Formula  Space group  Case  Method  Remark  Result  experiment
TaTi3Si3Ge  Pm  +3.6% shear strain between [100] and [010]  MS2  -  electronic DOS in a window of about ±0.2 eV centered on the Fermi energy 0.550 states/eV per atom  -
Zr2MoRu3Si3  Amm2  +1.5% biaxial strain in the (001) plane  PET-OMAD-S (machine-learned potential)  -  cell volume per atom 15.2 A^3/atom  -
trigonal Ga3AlAsSb3  P3m1  -2% biaxial strain in the (10-10) plane  MACE-MPA-0 (machine-learned potential)  -  energy relative to the unstrained structure 7.442 meV atom⁻¹; half-trace of the in-plane stress tensor (compression negative) -2.144 GPa  -
tetragonal tantalum dioxychloride (TaO2Cl)  P4/mmm  -  HSE06@PBE  -  calculated smallest valence-to-conduction band gap at the same k-point 3.909 eV  -
TiSiO4  Cmmm  -  RPBE  -  formation energy -2.50 eV per atom  -
trigonal HfMoSe3Te  P3m1  -  PBE+D3(BJ)  -  electronic DOS in a window of about ±0.2 eV centered on the Fermi energy 0.398 states/eV per atom  -
Pb3GeSSe2Te  -  freestanding sheet, +0.75% uniaxial strain along a shortest lattice vector  PBE  -  average electron effective mass 0.16 m_0  -
orthorhombic Cs5Cl3Br2  Cmmm  +1% uniaxial strain along [010]  vdW-DF-cx  -  cell volume per atom 35.7 A^3/atom  -
orthorhombic hafnium digermanide (HfGe2)  Cmcm  +3% shear strain between [010] and [001]  SevenNet-0 (machine-learned potential)  -  energy relative to the unstrained structure 1.579 meV atom⁻¹; stress in shear 0.970 GPa  -
trigonal PdNiIn3  P3m1  +1.5% uniaxial strain along [11-20]  PBE  -  electronic DOS in a window of about ±0.2 eV centered on the Fermi energy 0.310 states/eV per atom; energy relative to the unstrained structure 1.332 meV atom⁻¹; tension-positive uniaxial stress 1.386 GPa  -
Cd4Se3Te  Pmm2  on the lattice of Hg4Se3Te  PET-MAD-S 1.6 (machine-learned potential)  -  G_H 14.74 GPa; Young's modulus E in the Hill approximation 39.30 GPa; Voigt-Reuss-Hill Poisson ratio ν_VRH 0.333; v_L (polycrystal) 3.297 km/s; polycrystalline transverse sound velocity 1.649 km/s; θ_D from the mean sound velocity 175.0 K  -
MoSeTe  -  freestanding sheet  LDA  doubtful  E_vac − E_VBM 4.44 eV  -
GdGa3O6  Cm  +1.2% biaxial strain in the (001) plane  MACE-MPA-0+D3(BJ) (machine-learned potential)  -  cell volume per atom 12.5 A^3/atom  -
tetragonal Fe6PtPd  P4/mmm  -  EAM (force field)  without LO-TO splitting  top zone-centre optical mode 254 cm^-1  -
tetragonal Pr2CuS4  I4/mmm  at 3 GPa  PBEsol  -  lattice constant a 4.303 Å; length of lattice vector c 14.75 Å; density 5.760 g/cc; average nearest-neighbor distance ⟨d_NN⟩ 2.462 Å; minimum distance from Pr to its nearest neighbors 2.710 Å; longest Pr–X distance (X = first-shell neighbor) 3.120 Å  -
monoclinic Ag3CuIn2Sn2  Pm  -  PBEsol  doubtful: it includes the strain energy of another functional's geometry  formation energy 0.05 eV per atom  -
cubic Laves phase CaAl2  -  +3% biaxial strain in the (001) plane, other dimensions held  WC  -  electronic DOS in a window of about ±0.2 eV centered on the Fermi energy 0.470 states/eV per atom  -
layered LiTiO2  R-3m  -0.8% uniaxial strain along [1-100]  PBEsol  -  N(E_F) 0.367 states/eV per atom; mean Fermi velocity ⟨v_F⟩ 4.610 10⁵ m/s; energy relative to the unstrained structure 0.588 meV atom⁻¹; tension-positive uniaxial stress -2.418 GPa  -
HfZrTe2Se2  -  freestanding sheet  r2SCAN  -  vacuum work function 4.89 eV  -
ZrSiC2  P3m1  -0.8% biaxial strain in the (0001) plane  r2SCAN  -  reciprocal of the direction-averaged inverse hole effective mass 1.113 m_0; energy relative to the unstrained structure 1.827 meV atom⁻¹; half-trace of the in-plane stress tensor (compression negative) -2.788 GPa  -
orthorhombic PbCu2O3  Cmmm  -  r2SCAN  -  cell volume per atom 13.7 A^3/atom  -
monoclinic HfW2ZrSi4  Pm  -  PET-OMat-S (machine-learned potential)  -  formation energy -0.39 eV per atom  -
tetragonal Fe2Co3Ni3  P4mm  -1.5% biaxial strain in the (001) plane  PBEsol  -  electronic DOS in a window of about ±0.2 eV centered on the Fermi energy 0.853 states/eV per atom; spin polarisation of the electronic states near the Fermi level -51.22 %; highest spin moment of any atom 2.670 Bohr magnetons; energy relative to the unstrained structure 4.671 meV atom⁻¹; half-trace of the in-plane stress tensor (compression negative) -4.234 GPa  -
orthorhombic silicon carbide (SiC)  Pmma  -  PBE  -  formation energy 0.50 eV per atom  SiC (phase not stated): formation enthalpy = -65.3 kJ/mol (298 K, marked uncertain)